Crystal	Space group	Case	measured	Method	Remark	Result
hexagonal Pd2AsTe	P-6m2	-	-	DFT-r2SCAN	-	volume 19.7 Å³ per atom
LT-TiPtGe	-	biaxially strained by +3% in the (110) plane, cell otherwise fixed	-	DFT-r2SCAN	-	mean nearest-neighbour (NN) spacing 2.613 Å; minimum first-shell distance around Ge 2.614 Å; longest Ge–neighbour distance in the first coordination sphere 2.642 Å
tetragonal TiNbRu2	P4/mmm	+1.2% [100]/[001] shear strain	-	DFT-r2SCAN	-	average DOS within approximately ±0.2 eV of the Fermi level 0.950 states/eV per atom; mean Fermi velocity ⟨vF⟩ 3.338 10⁵ m/s; strain-induced change in total energy 0.601 meV atom⁻¹; shear stress τ 1.040 GPa
tetragonal LuAs2O4Cl	P4/mmm	-	-	MACE-MPA-0 (machine-learned potential)	-	volume 13.8 Å³ per atom
tetragonal BeHgS2	P-4m2	-0.75% [001] uniaxial strain	-	DFT (LDA)	-	calculated lowest direct bandgap 1.139 eV
tetragonal lithium auride (LiAu)	P4/nmm	superlattice period 4 + 4	-	AM05	-	calculated bandgap energy 0.00 eV
tetragonal LiVN2	I-42d	-	-	SOGGA11	-	directionally averaged hole effective mass (harmonic mean) 1.311 m0
hexagonal RbKNaP	P63mc	-	-	DFT-r2SCAN	-	heat of formation -0.38 eV/atom
Ge2Sn2S3Se	Cm	-	-	DFT-HSE06	doubtful: it relaxed to a cell whose proportions differ from the given one's by over 8%	calculated lowest direct bandgap 0.511 eV; directionally averaged hole effective mass (harmonic mean) 0.164 m0
RbAg2AuS2	C2/m	-	-	DFT-r2SCAN	-	lowest q = 0 optical phonon frequency ν_opt (minus sign if imaginary) 49.03 cm⁻¹; orientationally averaged electronic relative permittivity εr,∞ 4.887; long-wavelength index of refraction (isotropic average) 2.211
ZrGaSe	P4/nmm	-	-	PET-OMat-S (machine-learned potential)	-	heat of formation -0.95 eV/atom
monoclinic Sr2Si2AsP3	C2	-	-	DFT-PBEsol	doubtful	electron effective mass m* 0.48 m0
In2Ga3P5	I-4m2	-	-	PET-MAD-S 1.6+D3(BJ) (machine-learned potential)	-	lattice thermal conductivity (κxx + κyy + κzz)/3 at room temperature 43.11 W m-1 K-1; lattice thermal conductivity perpendicular to the c axis at room temperature 50.01 W m-1 K-1; isotropic average of the lattice thermal conductivity tensor at room temperature in the absence of isotopic disorder 44.76 W m-1 K-1
cubic BeHg3Te4	P-43m	-	-	DFT-PBEsol	-	heat of formation -0.17 eV/atom
FrRuF6	R-3m	-	-	DFT-PBEsol	-	incompressibility 12 GPa
cubic Na3Sb	Fm-3m	+1% uniaxial strain along [001]	unstrained Na3Sb (α, P63/mmc): band gap 1.1 eV	revM06	-	calculated bandgap energy 2.66 eV
PbTiTeO6	P312	-	-	DFT-PBEsol	-	ε(0) 27.5
hexagonal RbScTe2	P63/mmc	with the lattice vectors of RbYTe2	-	DFT-PBEsol	-	calculated bandgap energy 1.02 eV
tetragonal Hg2SSe	I-42d	-	-	DFT-PBEsol	-	lowest q = 0 optical phonon frequency ν_opt (minus sign if imaginary) 20.18 cm⁻¹; lattice thermal conductivity perpendicular to the c axis at room temperature 1.031 W m-1 K-1
greenockite (cadmium sulfide)	-	P = 6 GPa	CdS (P63mc) at ambient pressure: band gap 2.4 eV (295 K)	DD-r2SCANH	-	calculated lowest direct bandgap 2.792 eV
tetragonal Ca2AuSb	I4/mmm	-	-	N12-SX	-	calculated bandgap energy 0.23 eV
TlIrTe2	P-3m1	-	-	DFT-HSE06	-	volume 27.7 Å³ per atom
orthorhombic Ga2BP3	Cmc21	-	-	MS0	-	volume 16.9 Å³ per atom
tetragonal NaCa2AsO	P4/mmm	-	-	WC	-	heat of formation -1.81 eV/atom